Calculated properties

compound	case	functional	remark	energy change from the isolated neutral dangling bond and gaseous H₂O to the final state [eV]
threefold-coordinated Ga atom with one dangling bond and three N neighbours, near the interface between SiO₂ and GaN(11̄00)	0.7 Å into the GaN from interface 2, total charge 0, reaction: Ga• + H2O → Ga-OH + H	r²SCAN+rVV10	one path at one site in one model; not checked against measurements	1.01
Si DB with 3 O back-bonds near a nitrided SiO₂/Si₀.₇₅Ge₀.₂₅(110) interface (Si₀.₇₅Ge₀.₂₅ strained to Si)	6.1 Å into the amorphous SiO2 from interface 1, total charge 0, reaction: Si• + H2O → Si-OH + H	LC-ωPBE	one path at one site in one model; the bonds that change differ from those named; only one step of a longer route, starting from an intermediate; the products have a lower arrangement; not checked against measurements	-0.54